## Ge3SeTe2 (P3m1), (11-20) surface, 6.1 Å film
HSE06 results
ionization potential (IP): 5.29 eV

## InSnTe, sheet
TPSS results
ionization potential (IP): 4.76 eV

## HgCd2SSe2(100) slab (I-4m2), 8.5 Å slab
SCAN results
ionization potential (IP): 5.76 eV

## Ag2GeTe3(100) slab (Imm2), 8.9 Å slab
optB88-vdW results
ionization potential (IP): 5.02 eV

## ZnHgMg2S4(11-20) slab (P3m1), 4.0 Å slab
HSEsol results
ionization potential (IP): 6.92 eV

## IrSb2(010) slab (P21/c), 6.6 Å slab
HSE06 results
ionization potential (IP): 4.84 eV

## RbO3 (P21/c), (010) surface, 11.3 Å film
HSE06 results
remark: doubtful: this k-mesh is coarse for a metal
ionization potential (IP): 4.58 eV

## HfCu2S2Se(001) slab (C2/m), 13.3 Å slab
HSE12 results
ionization potential (IP): 5.26 eV

## Zn2CdO3(010) slab (Cc), 15.1 Å slab
BEEF-vdW results
ionization potential (IP): 5.78 eV

## aluminum selenide, (110)-oriented slab, around 7 Å in thickness
r2SCAN results
ionization potential (IP): 6.49 eV

## ordered InSe0.75S0.25, nanosheet
r2SCAN results
remark: doubtful
ionization potential (IP): 6.33 eV

## strontium tungstate(010) slab (P2/c), 5.8 Å slab
HSE06 results
ionization potential (IP): 8.08 eV

## magnesium orthogermanate(001) slab (Fddd), 5.4 Å slab
HSE06 results
ionization potential (IP): 7.63 eV

## BaSrCdAs2 (Cmc21), (110) surface, 8.7 Å film
PBEsol results
ionization potential (IP): 2.91 eV

## La3NPBi(010) slab (P21/m), 8.6 Å slab
WC results
ionization potential (IP): 2.68 eV

## SrI2 (Pbca), (010) surface, 15.2 Å film
PBEsol+D3(BJ) results
ionization potential (IP): 6.27 eV

## PtBaTe(11-20) slab (P63/mmc), 4.6 Å slab
HSE12 results
ionization potential (IP): 3.36 eV

## ordered Mg0.5Hg0.5Se(110) slab (I-42d), 6.4 Å slab
PBEsol results
ionization potential (IP): 5.70 eV

## InGaAl3Sb5 (R3m), (11-20) surface, 8.8 Å film
HSE06 results
ionization potential (IP): 5.13 eV

## HfGa2CdO6(10-10) slab (P-3m1), 8.9 Å slab
r2SCAN results
ionization potential (IP): 5.90 eV

## MgRbSbBr6(11-20) slab (P312), 14.1 Å slab
HSE06 results
ionization potential (IP): 7.25 eV

## Fr4OCl2(100) slab (I4/mmm), 14.5 Å slab
BLYP results
ionization potential (IP): 1.89 eV

## SrCaSn (F-43m), (110) surface, 13.6 Å film
SCAN results
ionization potential (IP): 3.34 eV

## CdPbBr2I2 (C2/m), nanosheet, 4 layers thick
HSE06+D3(BJ) results
ionization potential (IP): 6.97 eV

## Li2ZnSi (P63/mmc), (0001) surface, 4.1 Å film
LDA results
ionization potential (IP): 1.76 eV

## BeLiAs(11-20) slab (P63mc), 9.6 Å slab
HSE06 results
ionization potential (IP): 4.34 eV

## chalcopyrite CuBSe2(110) slab, 3.7 Å slab
WC results
ionization potential (IP): 5.70 eV

## RbCl2F (Cm), (010) surface, 11.5 Å film
HSE06 results
ionization potential (IP): 7.16 eV

## ordered ZnSe0.2Te0.8(100) slab (I-4m2), 8.5 Å slab
HSE06 results
ionization potential (IP): 5.77 eV

## Bi2O2Se (C2/c), (100) surface, 12.4 Å film
HISS+SOC results
ionization potential (IP): 5.19 eV
observed: Bi2O2Se (I4/mmm): ionisation energy = 5.1 eV (n-type, valence band level)

## InCuSrS3(001) slab (P21/m), 8.1 Å slab
r2SCAN results
ionization potential (IP): 4.89 eV

## ordered HfS1.5Se0.5 (Pm), nanosheet, 1L
r2SCAN+rVV10 results
ionization potential (IP): 6.33 eV